r2SCAN gives Zn2ZrO4 (space group Imma) a volume of 11.8 Å³/atom.
HSE06 predicts that In2AlPSb2 (space group Cm) (at 4 GPa) has a longest distance from Sb to its first shell of neighbours of 2.771 Å and a change in volume of -6.072 %.
SevenNet-0 (machine-learned potential) predicts that V3Ta2TiC6 (space group P4mm) has a shear modulus (Hill average) of 89.93 GPa, a Young's modulus (Hill average) of 245.8 GPa, an elastic constant C11 of 417.1 GPa, an elastic constant C12 of 289.4 GPa, an elastic constant C13 of 194.0 GPa and an elastic constant C33 of 587.0 GPa.
HSEsol predicts that Hf2Ti2P (space group P-3m1) has a calculated band gap of 0.00 eV.